Computed values

Formula & Space group & System & Functional & Remark & Surface energy γ [J/m2] \\
\hline
Ba3AgPb3 & C2/m & (20-1) surface & DFT (r2SCAN) & - & 0.35 \\
AgPt2Se4 & P2/m & (010) surface & DFT (r2SCAN) & - & 0.61 \\
W3TeS5 & C2/m & (001) surface & DFT (r2SCAN) & - & 0.03 \\
Cs2W2O7 & P-1 & (010) surface & r2SCAN+U+rVV10 & - & 0.27 \\
Zr$_{3}$O$_{3}$N$_{2}$ & Cmcm, #63 & (010) surface plane & DFT (r2SCAN) & - & 1.19 \\
HfTi$_{2}$N$_{3}$ & C2/m, #12 & (11$\bar{2}$) surface plane & DFT (r2SCAN) & - & 1.54 \\
TaFeGe & F$\bar{4}$3m, #216 & (210) surface plane & DFT (r2SCAN) & - & 2.17 \\
La$_{8}$LuSc$_{7}$SbAsSe$_{12}$S$_{8}$Br$_{2}$ & P1, #1 & (100) surface plane & DFT (r2SCAN) & - & 0.68 \\
telluropalladinite (Pd$_{9}$Te$_{4}$) & - & (001) surface plane & RPBE & - & 0.50 \\
HgCd$_{5}$Te$_{6}$ & P31m, #157 & (11$\bar{2}$0) surface plane & r2SCAN+rVV10 & - & 0.31 \\
Cu3Hf2Ta2O12 & Pn-3 & (210) surface & r2SCAN+U & may be polar & 1.66 \\
Na$_{6}$WN$_{4}$ & P4$_{2}$/nmc, #137 & (100) surface plane & DFT (r2SCAN) & - & 0.81 \\
Ba4Bi5As2 & P2/m & (102) surface & r2SCAN+rVV10 & - & 0.42 \\
KPb$_{12}$MoS$_{14}$ & P1, #1 & (100) surface plane & r2SCAN+rVV10 & - & 0.44 \\
BaNi$_{5}$Ga$_{3}$ & P4/mbm, #127 & (001) surface plane, no spin & DFT (r2SCAN) & - & 0.85 \\
MgZnS$_{2}$ & P3m1, #156 & (20$\bar{2}$1) surface plane & DFT (r2SCAN) & - & 0.63 \\
Cu$_{6}$MgO$_{8}$ & Fm$\bar{3}$m, #225 & (111) surface plane & DFT (r2SCAN) & - & 0.79 \\
Lu$_{2}$Ir$_{3}$Al$_{9}$ & Cmcm, #63 & (001) surface plane & DFT (r2SCAN) & - & 1.90 \\
CaPoO$_{3}$ & Pnma, #62 & (100) surface plane & DFT (r2SCAN) & - & 0.73 \\
In3Te2 & R-3m & (0001) surface & r2SCAN+rVV10 & - & 0.39 \\
La2Ru & I4/mmm & (001) surface & r2SCAN+rVV10 & - & 0.72 \\
SiAsH & P3m1, #156 & (0001) surface plane & DFT (r2SCAN) & - & 0.04 \\
AgCuZnSiSe$_{4}$ & I$\bar{4}$, #82 & (110) surface plane & DFT (r2SCAN) & - & 0.52 \\
Cs3ErAs2 & Pccm & (120) surface & DFT (r2SCAN) & may be polar & 0.28 \\
ZnGeSe$_{3}$ & P222$_{1}$, #17 & (210) surface plane & DFT (r2SCAN) & - & 0.44 \\
La2CoScO6 & P21/c & (010) surface, no spin & DFT (r2SCAN) & - & 1.46 \\
Ba$_{2}$ThO$_{4}$ & Pbam, #55 & (101) surface plane & DFT (r2SCAN) & - & 0.78 \\
Zn$_{8}$Be$_{8}$Ge$_{15}$WN$_{32}$ & P$\bar{4}$, #81 & (101) surface plane & DFT (r2SCAN) & - & 1.81 \\
CuHgBeAlTe$_{4}$ & I$\bar{4}$, #82 & (100) surface plane & r2SCAN+rVV10 & - & 0.55 \\
Cu2SeS & P-4m2 & (111) surface & DFT (r2SCAN) & - & 0.53 \\
BeF$_{2}$ (beryllium fluoride) & P$\bar{1}$, #2 & (1$\bar{1}$2) surface plane & r2SCAN+rVV10 & - & 0.52 \\
MgCd$_{2}$ZnTe$_{4}$ & I$\bar{4}$, #82 & (110) surface plane & DFT (r2SCAN) & - & 0.31 \\